Simulation summary

[B3LYP-D4/C-PCM with no outer waters] [TeO(C2H3O2)(OH)4]⁻ in aqueous solution, octahedral, singlet, ligand bound by 1 carboxyl O; ligand, in any protonation state: acetate: distance from the Te center to the coordinated carboxyl oxygen = 2.148 angstrom, Te–O bond length for the oxo ligand = 1.855 angstrom, shortest Te–O(hydroxide) distance = 1.960 angstrom, maximum Te–OH bond distance = 2.001 angstrom
[B3LYP-D4/C-PCM with no outer waters] [Te(C3H2O4)(OH)5]⁻ in aqueous solution, octahedral, singlet, ligand bound by 1 carboxyl O; ligand, in any protonation state: malonate: distance from the Te center to the coordinated carboxyl oxygen = 2.078 angstrom, shortest Te–O(hydroxide) distance = 1.935 angstrom, maximum Te–OH bond distance = 1.972 angstrom